Calculated properties

| Formula | Space group | Theory | Result |
|---|---|---|---|
| tetragonal Ca4Pt3 | P4/mmm | r²SCAN | width of the hyperbolic range of photon energy 0.00 eV; chroma C* 19; lightness L* 87; redness a* -6; yellowness b* 18; least plasma energy over polarisations 2.38 eV |
| monoclinic Th5IrTe4 | C2/m | r²SCAN+rVV10 | width of the hyperbolic range of photon energy 0.00 eV; chroma C* 13; lightness L* 63; redness a* 9; yellowness b* 9; least plasma energy over polarisations 1.95 eV |
| hexagonal MgPd2Sn | P63/mmc | r²SCAN | width of the hyperbolic range of photon energy 0.00 eV; chroma C* 1; lightness L* 77; redness a* 1; yellowness b* -1; least plasma energy over polarisations 5.16 eV |
| cubic PdSbAs | P213 | r²SCAN | width of the hyperbolic range of photon energy 0.00 eV; chroma C* 1; lightness L* 82; redness a* 1; yellowness b* 0.00; least plasma energy over polarisations 2.55 eV |
| tetragonal Ta2Nb3 | I4/mmm | r²SCAN | width of the hyperbolic range of photon energy 0.00 eV; chroma C* 4; lightness L* 75; redness a* 3; yellowness b* -3; least plasma energy over polarisations 7.37 eV |
| cubic MgPdZnGe | F-43m | r²SCAN | width of the hyperbolic range of photon energy 0.00 eV; chroma C* 5; lightness L* 84; redness a* -1; yellowness b* -5; least plasma energy over polarisations 4.82 eV |
| FeB-type HfB | Pnma | r²SCAN | width of the hyperbolic range of photon energy 0.00 eV; chroma C* 1; lightness L* 71; redness a* 0.00; yellowness b* 1; least plasma energy over polarisations 3.87 eV |
| tetragonal BaAl3Si | I4mm | r²SCAN | width of the hyperbolic range of photon energy 0.00 eV; chroma C* 3; lightness L* 81; redness a* 0.00; yellowness b* -3; least plasma energy over polarisations 2.68 eV |
| PtCu4Al2 | R-3m | r²SCAN | width of the hyperbolic range of photon energy 0.00 eV; chroma C* 29; lightness L* 82; redness a* 9; yellowness b* 27; least plasma energy over polarisations 7.07 eV |
| tetragonal ZrIn3SiTe | P4/nmm | r²SCAN | width of the hyperbolic range of photon energy 0.00 eV; chroma C* 6; lightness L* 88; redness a* -1; yellowness b* 6; least plasma energy over polarisations 2.16 eV |
| rhombohedral NaPt4In4 | R-3m | r²SCAN | width of the hyperbolic range of photon energy 0.00 eV; chroma C* 15; lightness L* 83; redness a* 2; yellowness b* 15; least plasma energy over polarisations 4.97 eV |
| tetragonal YCuSb2 | P4/nmm | r²SCAN+rVV10 | width of the hyperbolic range of photon energy 0.00 eV; chroma C* 2; lightness L* 75; redness a* 2; yellowness b* 0.00; least plasma energy over polarisations 2.27 eV |
| tetragonal ThAsTe | P4/nmm | r²SCAN+rVV10 | width of the hyperbolic range of photon energy 1.04 eV; chroma C* 8; lightness L* 64; redness a* 0.00; yellowness b* -8; least plasma energy over polarisations 0.82 eV |
| hexagonal Ni3GeSb | P-6m2 | r²SCAN | width of the hyperbolic range of photon energy 0.00 eV; chroma C* 10; lightness L* 73; redness a* 5; yellowness b* 8; least plasma energy over polarisations 3.85 eV |
| orthorhombic Sr2Ru2Ge | Immm | r²SCAN | width of the hyperbolic range of photon energy 0.26 eV; chroma C* 7; lightness L* 77; redness a* 2; yellowness b* 7; least plasma energy over polarisations 1.07 eV |
| gamma-titanium aluminide | - | r²SCAN | width of the hyperbolic range of photon energy 0.00 eV; chroma C* 1; lightness L* 76; redness a* 1; yellowness b* 0.00; least plasma energy over polarisations 3.67 eV |
| cubic PtBe | P213 | r²SCAN | width of the hyperbolic range of photon energy 0.00 eV; chroma C* 3; lightness L* 82; redness a* 1; yellowness b* 3; least plasma energy over polarisations 4.42 eV |
| rhombohedral CsAu3 | R-3 | r²SCAN | width of the hyperbolic range of photon energy 0.59 eV; chroma C* 6; lightness L* 70; redness a* -1; yellowness b* 5; least plasma energy over polarisations 1.13 eV |
| hexagonal Sc2TaAlC2 | P63/mmc | r²SCAN | width of the hyperbolic range of photon energy 0.48 eV; chroma C* 9; lightness L* 76; redness a* 3; yellowness b* 8; least plasma energy over polarisations 1.52 eV |
| tetragonal BiThN | P4/nmm | r²SCAN+rVV10 | width of the hyperbolic range of photon energy 1.64 eV; chroma C* 12; lightness L* 74; redness a* 3; yellowness b* 11; least plasma energy over polarisations 1.20 eV |
| trigonal TiBCl | P-3m1 | r²SCAN+rVV10 | width of the hyperbolic range of photon energy 0.29 eV; chroma C* 7; lightness L* 65; redness a* -4; yellowness b* 6; least plasma energy over polarisations 0.43 eV |
| Y2Se | P-3m1 | r²SCAN | width of the hyperbolic range of photon energy 0.00 eV; chroma C* 3; lightness L* 67; redness a* -3; yellowness b* 1; least plasma energy over polarisations 1.44 eV |
| tetragonal LiAcSb2Te | P4/nmm | r²SCAN+rVV10 | width of the hyperbolic range of photon energy 1.08 eV; chroma C* 24; lightness L* 75; redness a* -3; yellowness b* 24; least plasma energy over polarisations 0.87 eV |
| trigonal SrGaSn | P3m1 | r²SCAN | width of the hyperbolic range of photon energy 0.11 eV; chroma C* 8; lightness L* 73; redness a* 7; yellowness b* 5; least plasma energy over polarisations 3.56 eV |
| tetragonal CaMgPt2 | P4/mmm | r²SCAN | width of the hyperbolic range of photon energy 0.00 eV; chroma C* 6; lightness L* 86; redness a* 1; yellowness b* 6; least plasma energy over polarisations 5.41 eV |
| tetragonal LiZrPt2 | P4/mmm | r²SCAN | width of the hyperbolic range of photon energy 0.00 eV; chroma C* 1; lightness L* 78; redness a* 0.00; yellowness b* 1; least plasma energy over polarisations 3.50 eV |
| tetragonal LiBaBi2Br | P4/nmm | r²SCAN+rVV10 | width of the hyperbolic range of photon energy 1.76 eV; chroma C* 8; lightness L* 82; redness a* -1; yellowness b* 8; least plasma energy over polarisations 0.65 eV |
| tetragonal TaSiTe | P4/nmm | r²SCAN+rVV10 | width of the hyperbolic range of photon energy 0.00 eV; chroma C* 9; lightness L* 67; redness a* 3; yellowness b* -9; least plasma energy over polarisations 1.77 eV |
| LiPdAlSi | F-43m | r²SCAN | width of the hyperbolic range of photon energy 0.00 eV; chroma C* 5; lightness L* 76; redness a* -1; yellowness b* -5; least plasma energy over polarisations 4.54 eV |
| hexagonal PdVS2 | P63/mmc | r²SCAN | width of the hyperbolic range of photon energy 0.00 eV; chroma C* 6; lightness L* 69; redness a* 1; yellowness b* -5; least plasma energy over polarisations 2.11 eV |
| KCuP3 | Cmmm | r²SCAN | width of the hyperbolic range of photon energy 0.00 eV; chroma C* 17; lightness L* 45; redness a* 12; yellowness b* -12; share of sunlight that a flat surface absorbs 75 % |
| cubic CaPtSi | P213 | r²SCAN | width of the hyperbolic range of photon energy 0.00 eV; chroma C* 4; lightness L* 78; redness a* 3; yellowness b* 2; least plasma energy over polarisations 2.87 eV |